Simulation summary

| Formula | Space group | Case | Functional | Result |
|---|---|---|---|---|
| Au₂In | P6₃/mmc, #194 | - | r²SCAN | ΔEf -0.12 eV per atom |
| MgNi2Zn | Fm-3m | - | WC | volume per atom 12.4 Å³/atom |
| Pb2Zn2SSe3 | Pm | - | PET-OMat-S (machine-learned potential) | minimum optical phonon frequency ω_min at the Γ point (imaginary modes negative) 25.63 cm^-1 |
| LaScO3 | P21/m | on the lattice of LaYO3 | GGA-PBE | mean distance to the closest neighbouring atom 2.178 angstrom; average Sc-site bond length (7 nearest neighbors) 2.382 angstrom |
| FePdB₂ | Pmc2₁, #26 | - | LDA | ΔEf -0.23 eV per atom |
| Mo₄InSe₈ | F4̄3m, #216 | - | PET-OMat-S (machine-learned potential) | Voigt–Reuss–Hill shear modulus 32.40 GPa; E_VRH 84.00 GPa; elastic modulus C11 106.3 GPa; elastic modulus C12 49.96 GPa; elastic modulus C44 35.56 GPa; Hill-averaged Poisson ratio 0.296 |
| BiSb₅Te₉ | - | two-dimensional crystal, +2% uniaxial strain in its plane, at right angles to a shortest lattice vector, other dimensions held | GGA-PBE | electron affinity 4.57 eV |
| TeCrO₆ | Amm2, #38 | on the lattice of WCrO6 | TPSS | electronic DOS in a window of about ±0.2 eV centered on the Fermi energy 0.173 states/eV per atom |